First-principles data

tetragonal BeCd₄Te₅ (I4̄) | DD-PBE0 | computed E_g (direct) 1.818 eV